DFT results

[r²SCAN] AlGaNiPtZr₈ (P422), SL with (m, n) = (1, 1): E_f = -0.50 eV/atom
[GGA-PBEsol] AsBiInP (P3m1), SL with (m, n) = (3, 3): density ρ = 7.652 g/cm3, average nearest-neighbor distance = 2.802 angstrom, a-axis length = 3.911 angstrom, c = 21.12 angstrom, average distance between As and its 6 nearest neighbours = 2.913 angstrom, average distance between P and its 6 nearest neighbours = 2.820 angstrom
[r²SCAN] AlCuPd₂ (Pmmm), SL with (m, n) = (3, 3): mean atomic volume = 13.7 Å^3/atom
[r²SCAN] ordered ScHf₂As₀.₅P₀.₅ (C2/m), SL with (m, n) = (2, 2): average distance between As and its 9 nearest neighbours = 2.824 angstrom, average distance between P and its 9 nearest neighbours = 2.774 angstrom
[rev-vdW-DF2] SeSnTe (P3̄m1), SL with (m, n) = (4, 4): average DOS within approximately ±0.4 eV of the Fermi level = 0.520 states/eV per atom
[MACE-MPA-0 (machine-learned potential)] CuSi₂Sr (Cmcm): maximum zone-centre vibrational frequency of the computational cell = 347.1 cm⁻¹
[r²SCAN] WPt2Pd2 (C2/m): mean atomic volume = 15.1 Å^3/atom
[MACE-MPA-0 (machine-learned potential)] CdGa₂Ti (P4/mmm): K_0 = 97 GPa
[r²SCAN+rVV10] MoNi₃ (P6₃/mmc): average DOS within approximately ±0.4 eV of the Fermi level = 1.020 states/eV per atom
[r²SCAN] ordered Cd₀.₅Hg₀.₅Se (R3̄m): average DOS within approximately ±0.4 eV of the Fermi level = 0.379 states/eV per atom
[r²SCAN] CaNaSb (F4̄3m): CBM effective mass = 0.54 m_e
[AM05] Sr2HgSn (P4/mmm): average DOS within approximately ±0.4 eV of the Fermi level = 0.486 states/eV per atom
[HSE] AsCo₂PTi (P3m1), SL with (m, n) = (1, 1): theoretical band-gap energy = 0.00 eV
[r²SCAN] MnNi₅ (Amm2): magnetic moment per atom = 1.19 μ_B/atom
[TM] Mn₂V (I4/mmm) (remark: doubtful: it includes the strain energy of another functional's geometry): E_f = -0.11 eV/atom
[r²SCAN+rVV10] MgMnO₈W₂ (P2), SL with (m, n) = (1, 1) (remark: not the ground state): E_f = -2.52 eV/atom